Simulation summary

the reactant complex of the gas-phase ligand exchange Ni(acac)2 + Si2H6 → NiH(acac) + CH3C(O)CHC(CH3)OSiH2SiH3 (triplet; acac: acetylacetonate) was studied in ωB97X-D3(BJ), where its Ni-O distance (bond that the reaction breaks) equals 1.94 Å, its Ni-O Mayer bond order (bond that the reaction breaks) equals 1.00, its Si-H distance (bond that the reaction breaks) equals 1.50 Å, its Si-H Mayer bond order (bond that the reaction breaks) equals 0.81, its Ni-H distance (bond that the reaction forms) equals 2.02 Å and its Ni-H Mayer bond order (bond that the reaction forms) equals 0.15.
the reactant complex of the gas-phase protolysis Ni(dmap)2 + N2H4 → Ni(NH2NH)(dmap) + Hdmap (singlet; Hdmap: 1-dimethylamino-2-propanol, dmap: 1-dimethylamino-2-propoxide) was studied in ωB97X-D3(BJ), where its Ni-O distance (bond that the reaction breaks) equals 1.85 Å, its Ni-O Mayer bond order (bond that the reaction breaks) equals 1.13, its H-N distance (bond that the reaction breaks) equals 1.02 Å, its H-N Mayer bond order (bond that the reaction breaks) equals 0.97, its Ni-N distance (bond that the reaction forms) equals 3.50 Å and its Ni-N Mayer bond order (bond that the reaction forms) equals 0.00.
Within ωB97X-D3(BJ), the transition state of the gas-phase ligand exchange Ni(dmap)2 + SiH(CH3)3 → NiH(dmap) + Si(CH3)3(OCH(CH2N(CH3)2)(CH3)) (triplet path; dmap: 1-dimethylamino-2-propoxide) is found to have a Ni-O distance (breaking bond) of 1.99 Å, a Ni-O Mayer bond order (breaking bond) of 0.73, a Si-H distance (breaking bond) of 1.56 Å, a Si-H Mayer bond order (breaking bond) of 0.64, a Ni-H distance (forming bond) of 1.71 Å and a Ni-H Mayer bond order (forming bond) of 0.34.